First-principles data

According to r²SCAN, an O atom (bonded to 2 Ga and 1 Zn; 2.80 Å from the defect) at an O vacancy holding one H (charge -1; as H on metal; the missing O was bonded to 2 In and 2 Zn; nearest metals Zn at 1.7 Å, Zn at 1.9 Å, In at 2.7 Å, In at 2.7 Å and Ga at 3.2 Å) in a-InGaZnO₄ (cooling rate 270 K/ps) (remark: not checked against measurements; a learned potential made the glass; metals trap two of the electrons, and in HSE06 such forms are almost never as stable as charge +1; includes a lasting rearrangement of the glass; without the cell's charged background, about 0.2 eV higher per unit of positive charge; with the core hole its sign may differ) has an initial-state O 1s binding-energy shift (relative to its element's mean in the defect-free film) of -0.34 eV and an initial-state O 1s binding-energy shift (relative to the same atom without the defect) of 0.24 eV.
At the r²SCAN level, an O atom (bonded to 1 In, 1 Ga and 1 Zn; to 2 In, 1 Ga and 1 Zn without the defect; 2.81 Å from the defect) at an O vacancy (charge 0; the missing O was bonded to 1 In, 2 Ga and 1 Zn; nearest metals In at 1.7 Å, Ga at 2.0 Å, Zn at 2.1 Å, Ga at 2.2 Å and In at 3.7 Å) in In-Ga-Zn oxide (amorphous, 3:1:2 metal atomic ratio) (remark: not checked against measurements; a learned potential made the glass; it may ionize in a larger cell; with the core hole its sign may differ) shows an initial-state O 1s binding-energy shift (relative to its element's mean in the defect-free film) of -0.02 eV and an initial-state O 1s binding-energy shift (relative to the same atom without the defect) of -0.23 eV.